Simulation summary

With r²SCAN shifted to the HSE06 gap, we obtain for monoclinic O₁₂Ru₂Sm₅ (No. 12) a refractive index at 589 nm (along c) of 2.20, a refractive index at 589 nm (perpendicular to the bc plane) of 2.46 and a refractive index at 589 nm (along b) of 3.58.

With r²SCAN shifted to the HSE06 gap, we obtain for triclinic Cr₂O₇Rb₂ a refractive index at 589 nm (at 35° from c) of 1.88, a refractive index at 589 nm (at 38° from b) of 1.93 and a refractive index at 589 nm (at 53° from a) of 1.96.

With r²SCAN shifted to the HSE06 gap, we obtain for monoclinic Ba₃MoO₆ (No. 14) a refractive index at 589 nm (at 51° from c) of 2.19, a refractive index at 589 nm (along b) of 2.20 and a refractive index at 589 nm (at 16° from a) of 2.21.

With r²SCAN shifted to the HSE06 gap + spin-orbit coupling, we obtain for tetragonal BaF₄Pb (No. 123) a refractive index at 589 nm (across c) of 1.69 and a refractive index at 589 nm (along c) of 1.68.

Calculations on orthorhombic Bi₂GaNaRb₂ (No. 72) with r²SCAN+rVV10 shifted to the HSE06 gap yield a refractive index at 589 nm (along a) of 3.05, a refractive index at 589 nm (along b) of 2.97 and a refractive index at 589 nm (along c) of 4.45.

With r²SCAN shifted to the HSE06 gap, we obtain for Zn2SiO4-V (Imma) a refractive index at 589 nm (along a) of 1.85, a refractive index at 589 nm (along b) of 1.85 and a refractive index at 589 nm (along c) of 1.84. Measurements on Zn2SiO4 (Imma) find a refractive index of 1.77 (beta (modified spinel), at 589 nm, greatest principal value).

Calculations on hexagonal Ca₄CuP₃ (No. 194) with r²SCAN shifted to the HSE06 gap yield a refractive index at 589 nm (across c) of 3.32 and a refractive index at 589 nm (along c) of 3.28.

With r²SCAN shifted to the HSE06 gap, we obtain for α-B₃BiO₆ a refractive index at 589 nm (along b) of 1.79, a refractive index at 589 nm (at 51° from a) of 1.80 and a refractive index at 589 nm (at 36° from c) of 1.91. When it is measured, the refractive index is 1.757 (single crystal, at 1064 nm, least principal value, 298 K).